Calculations on tetragonal ZrHfPt in P4/nmm with PBEsol yield a second-order elastic constant C33 of 181.8 GPa, a second-order elastic constant C44 of 82.33 GPa, a Poisson's ratio (Voigt–Reuss–Hill average) of 0.321, a longitudinal wave velocity of the polycrystalline aggregate of 4.239 km/s, an aggregate shear-wave velocity VS of 2.179 km/s and a Debye temperature ΘD from the average sound velocity of 271.8 K.